| Formula | Space group | Functional | Real part of the dielectric function at 633 nm | Imaginary part of the dielectric constant at a wavelength of 633 nm |
|---|---|---|---|---|
| Sc₂HfNi₄Ge₄ | Immm | r2SCAN | 6.0 | 19 |
| Y₂Ni₄GeP₃ | P4mm | r2SCAN | 1.3 | 14 |
| La₂PdAu | Pmc2₁ | r2SCAN | -2.0 | 15 |
| Ba2Y2Bi2S | I4/mmm | r2SCAN+rVV10 | 7.5 | 9.5 |
| Mn4Ni2GeSi | P-4m2 | r2SCAN | 2.4 | 22 |
| Sr₂AgGa₃Al₄ | P4̄m2 | r2SCAN | 9.6 | 25 |
| Y₂Ni₄Ge₃P | P4mm | r2SCAN | 2.0 | 12 |
| Mg₃Rh₂Pt | P4/mmm | r2SCAN | -9.7 | 15 |
| Mg₂PdGa₈ | P4/mmm | r2SCAN | -33 | 30 |
| MoPdPt₆ | P4/mmm | r2SCAN | -21 | 36 |
| Mg2IrAu | I4/mmm | r2SCAN | -10 | 19 |
| Ru₅Ga₆ | Immm | r2SCAN | -5.2 | 19 |